Simulation summary

compound	case	theory	remark	result
Si-N cleavage reaction in the SiN_x wet etch by aqueous HF (model cluster Si(NH2)F2-NHSiH3)	3 further explicit waters, etchant at 1 mol/L, associative path	DLPNO-CCSD(T)/CBS//B3LYP-D4 plus ωB97M-V/SMD solvation	this method missed its lab check	Gibbs free energy of the reactant complex relative to the separated reactants at 25 °C 30.0 kJ/mol; first transition-state Gibbs energy referenced to infinitely separated reactants (silicon–fluorine bond formation and 4 hydrogen transfers, 25 °C) 47.7 kJ/mol; Gibbs free energy at 25 °C of adduct intermediate Int1 referenced to the infinitely separated reactants -47.0 kJ/mol; Gibbs free energy of TS2 (Si–O bond formation) relative to the separated reactants at 25 °C -17.7 kJ/mol; G(INT2, adduct) − G(separated reactants) at 25 °C -28.0 kJ/mol; G_rel of the 3rd TS (3 H transfers, T = 25 °C, separated reactants as reference) -0.1 kJ/mol
aqueous cleavage of the Si-Cl bond of Si(SiH3)3-Cl (a cluster model of silicon after a halogen's etch) by water (helped by F⁻)	3 further explicit waters, etchant at 1 mol/L, direct path with no adduct	PBE0-D3(BJ)/SMD//B3LYP-D4	this method missed its lab check	Gibbs free energy of the reactant complex relative to the separated reactants at 25 °C 30.7 kJ/mol; ΔG of the product complex vs. separated reactants (25 °C) -18.1 kJ/mol
the aqueous cleavage of the Si-O bond of Si(OH)-O at a corner of the cube Si8O12, whose other corners bear H (a cluster model of SiO2) by H3PO4	3 further explicit waters, etchant at 1 mol/L, associative path	r²SCAN-D4/SMD//B3LYP-D4	this method missed its lab check	Gibbs free energy of the reactant complex relative to the separated reactants at 25 °C 9.3 kJ/mol; G_rel of the 1st TS (forming Si–O bond, 25 °C, zero at separated reactants) 59.3 kJ/mol; ΔG of the adduct intermediate with respect to the separate reactants at 25 °C 54.7 kJ/mol; relative Gibbs energy of TS2 at 25 °C (Si-O cleavage and 2 H transfers, separated reactants set to zero) 73.7 kJ/mol; ΔG of the product complex vs. separated reactants (25 °C) 20.2 kJ/mol
the aqueous cleavage of the Si-Si bond of Si(SiH3)2(OH)-SiH3 (a cluster model of silicon) by HF	2 further explicit waters, etchant at 1 mol/L, associative path	ωB97M-V/SMD//B3LYP-D4	this method missed its lab check	Gibbs free energy of the reactant complex relative to the separated reactants at 25 °C 21.9 kJ/mol; first transition-state Gibbs energy referenced to infinitely separated reactants (silicon–fluorine bond formation and 2 hydrogen transfers, 25 °C) 70.7 kJ/mol; ΔG of the adduct intermediate with respect to the separate reactants at 25 °C 67.6 kJ/mol; G_rel of TS2 (Si–Si scission + 2 H transfers, 25 °C, zero at isolated reactants) 105.9 kJ/mol; ΔG of the product complex vs. separated reactants (25 °C) -87.1 kJ/mol
aqueous cleavage of the Ge-O bond of GeH2(GeH3)-OH (a cluster model of germanium) by HF2⁻	3 further explicit waters, etchant at 1 mol/L, associative path	ωB97M-V/C-PCM//B3LYP-D4	this method missed its lab check	Gibbs free energy of the reactant complex relative to the separated reactants at 25 °C 23.1 kJ/mol; ΔG of the adduct intermediate with respect to the separate reactants at 25 °C 25.9 kJ/mol; ΔG of the product complex vs. separated reactants (25 °C) 9.3 kJ/mol
aqueous cleavage of the Si-O bond of Si(OH)3-OCH3 (a cluster model of deposited SiO2) by acid hydrolysis with H3O⁺	3 further explicit waters, etchant at 1 mol/L, associative path	LC-ωPBE-D3(BJ)/SMD//B3LYP-D4	this method missed its lab check; probably too high, as the hydronium must stay beside the bond	Gibbs free energy of the reactant complex relative to the separated reactants at 25 °C 26.9 kJ/mol; G_rel of the Si–O bond-forming, H-transfer transition state TS1 (25 °C, zero at separated reactants) 69.9 kJ/mol; ΔG of the adduct intermediate with respect to the separate reactants at 25 °C 58.3 kJ/mol; relative Gibbs energy of TS2 (Si-O cleavage and H transfer, 25 °C, separated reactants = 0) 66.5 kJ/mol; ΔG of the product complex vs. separated reactants (25 °C) 28.0 kJ/mol
the aqueous cleavage of the Si-Ge bond of SiH2(GeH3)-GeH3 (a cluster model of SiGe) by HF	3 further explicit waters, etchant at 1 mol/L, associative path	LC-ωPBE-D3(BJ)/SMD//B3LYP-D4	this method missed its lab check	Gibbs free energy of the reactant complex relative to the separated reactants at 25 °C 25.9 kJ/mol; Gibbs free energy at 25 °C of adduct intermediate Int1 referenced to the infinitely separated reactants 83.1 kJ/mol; Gibbs free energy of TS2 (Si–Ge bond cleavage) relative to the separated reactants at 25 °C 104.0 kJ/mol; relative free energy of the bond-cleaved second intermediate bearing a new group on its center (25 °C, sum of isolated reactants set to zero) 103.6 kJ/mol; ΔG of the product complex vs. separated reactants (25 °C) -28.5 kJ/mol
Si-N cleavage reaction in the SiN_x wet etch by aqueous NH3 (model cluster Si(NH2)2F-NHSiH3)	3 further explicit waters, etchant at 1 mol/L, associative path	PBE0-D3(BJ)/SMD//B3LYP-D4	this method missed its lab check	Gibbs free energy of the reactant complex relative to the separated reactants at 25 °C 22.4 kJ/mol; Gibbs free energy at 25 °C of adduct intermediate Int1 referenced to the infinitely separated reactants 23.6 kJ/mol; ΔG of TS2 vs. separated reactants (H transfer, 25 °C) 23.6 kJ/mol; G(INT2, adduct) − G(separated reactants) at 25 °C -17.6 kJ/mol; Gibbs free energy of TS3 (Si-N bond formation) relative to the separated reactants at 25 °C 51.1 kJ/mol; relative Gibbs energy of intermediate 3 (adduct, 25 °C, separated reactants = 0) 32.5 kJ/mol